Simulation summary

| Formula | Symmetry | System | Theory | Result |
|---|---|---|---|---|
| PtTe | R-3m, #166 | - | HSE | density of states within about 0.4 eV of the Fermi level 0.376 states/eV per atom |
| CrB-type HfAl | Cmcm | (110) surface, 6.2 Å film | PET-OMat-S (machine-learned potential) | surface energy 1.93 J/m2 |